Simulation summary

hexagonal In9Ni2K in P6/mmm (spin-orbit: if heavy) was studied in r2SCAN, where its lowest principal value of ρe-ph at 300 K from r2SCAN with any correction for spin-orbit interaction equals 16.74 μΩ cm, its resistivity along the most resistive direction divided by that along the least resistive (r²SCAN, any spin-orbit correction included) equals 1.84, its phonon contribution to the resistivity at 77 K from Ziman's formula with the r2SCAN functional and any spin-orbit coupling (SOC) correction equals 5.05 μΩ cm, its phonon-limited TCR at 300 K (r2SCAN, including any SOC correction) equals 0.344 % per K, its r2SCAN Drude scattering time τ of electrons at 300 K, including any SOC correction equals 13.0 fs and its unscreened free-carrier plasma energy (r2SCAN meta-GGA, any SOC correction included) equals 3.95 eV. Within r2SCAN, Y5Zn2Bi in I4/mcm is found to have a compression modulus of 58 GPa. A (0001)-oriented surface of trigonal CaSnO2H2S2 in P-3m1 was studied in r²SCAN+rVV10, where its specific surface energy equals 0.12 J/m^2. Within HSE06, kyawthuite (BiSbO4) is found to have a calculated direct band gap of 4.41 eV and a calculated band gap including spin-orbit coupling of 4.10 eV. triclinic BF15C2Se in P1 (gap: G0W0) was studied in the Bethe-Salpeter equation (on r²SCAN's bands, from G0W0's gap), where its calculated optical gap (first bright exciton, based on the G₀W₀ band gap) equals 5.87 eV. Within r²SCAN0, triclinic Rb3Ba2W2O12As in P-1 is found to have a calculated direct band gap of 6.50 eV and a ρ of 4.64 g/cm3. monoclinic Y3CO in C2/m (spin-orbit: if heavy) was studied in anisotropic Eliashberg theory in r²SCAN, where its anisotropic Eliashberg Tc (r2SCAN, with any spin-orbit correction) equals 0.0 K. Within r²SCAN+rVV10, trigonal GeSiB23As23 in P3m1 (temperature: 300) is found to have a four-phonon contribution to the total scattering rate of heat-carrying phonons at 300 K (BTE, r2SCAN) of 13.5 % and a κ-weighted median phonon MFP (r2SCAN, BTE, 300 K) of 510.2 nm.